DFT results

Calculations on a (112̄0) slab of HfTaC₂ (R3̄m) (6.3 Å film) with LDA yield an average nearest-neighbor distance of 2.098 Å, a film thickness t from the outermost nuclear positions of 4.680 Å and a shortest interatomic distance of 2.040 Å. Calculations on a (1 0 0) slab of Zn₃S₂Se (Imm2) (3.8 Å film) with LDA yield an average nearest-neighbor distance of 2.234 Å, a film thickness t from the outermost nuclear positions of 2.555 Å and a shortest interatomic distance of 2.209 Å. With PBEsol, we obtain for a sheet of HgSbSe3 an average nearest-neighbor distance of 2.536 Å, a height difference Δz between the highest and lowest atoms of 5.252 Å, a lattice parameter a of 6.585 Å, a lattice parameter b of 6.692 Å and a ⟨dNN⟩ for Se of 2.522 Å. With PBEsol, we obtain for the (110) surface of YVO4 (I41/amd) (7.5 Å film) an average nearest-neighbor distance of 1.803 Å, a film thickness t from the outermost nuclear positions of 6.957 Å and a shortest interatomic distance of 1.700 Å. With PBE, we obtain for a (112̄0) slab of MgZnO₂ (P3m1) (4.9 Å film) an average nearest-neighbor distance of 1.926 Å, a film thickness t from the outermost nuclear positions of 3.323 Å and a shortest interatomic distance of 1.886 Å. With LDA, we obtain for a (112̄0) slab of GeSi₂C₂Sn (P3m1) (3.5 Å film) an average nearest-neighbor distance of 1.909 Å, a film thickness t from the outermost nuclear positions of 3.127 Å and a shortest interatomic distance of 1.760 Å. With PBEsol, we obtain for a (101) slab of BaZn₂As₂ (about 12 Å thick (on the ordered crystal's own axes), with P for the outermost As) an average nearest-neighbor distance of 2.617 Å, a height difference Δz between the highest and lowest atoms of 10.37 Å and a nearest-neighbour distance from a substitution site to the rest of the slab of 2.338 Å. With PBEsol, we obtain for a (112̄0) slab of Na₄TlCl₄Br (R3̄m) (8.1 Å film) an average nearest-neighbor distance of 2.753 Å, a film thickness t from the outermost nuclear positions of 6.487 Å and a shortest interatomic distance of 2.678 Å. Calculations on a (0 1 0) slab of MnP-type NiGe (7.0 Å film) with PBE yield an average nearest-neighbor distance of 2.347 Å, a film thickness t from the outermost nuclear positions of 5.221 Å and a shortest interatomic distance of 2.333 Å. With PBEsol, we obtain for the (001) surface of CoSbS (P213) (8.6 Å film) an average nearest-neighbor distance of 2.265 Å, a film thickness t from the outermost nuclear positions of 7.273 Å and a shortest interatomic distance of 2.142 Å. Calculations on a (0 0 1) slab of CdO (Fm3̄m) (4.7 Å film) with PBEsol yield an average nearest-neighbor distance of 2.336 Å, a film thickness t from the outermost nuclear positions of 2.369 Å and a shortest interatomic distance of 2.336 Å. Calculations on a (0001) slab of Cu₃Sn (P6₃/mmc) (4.2 Å film) with PBEsol yield an average nearest-neighbor distance of 2.581 Å, a film thickness t from the outermost nuclear positions of 2.467 Å and a shortest interatomic distance of 2.522 Å. With PBE, we obtain for a (0 1 0) slab of TaW (Cmmm) (11.6 Å film) an average nearest-neighbor distance of 2.760 Å, a film thickness t from the outermost nuclear positions of 9.287 Å and a shortest interatomic distance of 2.711 Å. With PBE, we obtain for a (1 0 0) slab of YInN₂ (P4/nmm) (3.4 Å film) an average nearest-neighbor distance of 2.181 Å, a film thickness t from the outermost nuclear positions of 1.724 Å and a shortest interatomic distance of 2.179 Å. With PBE, we obtain for a (101̄0) slab of NiAs-type CrTe (P6₃/mmc) (10.7 Å film) an average nearest-neighbor distance of 2.828 Å, a film thickness t from the outermost nuclear positions of 9.583 Å and a shortest interatomic distance of 2.822 Å. Calculations on a two-dimensional crystal of B₂CSe (R3m) (1 layer) with rev-vdW-DF2 yield an average nearest-neighbor distance of 1.745 Å, a height difference Δz between the highest and lowest atoms of 2.818 Å and a lattice parameter a of 2.963 Å.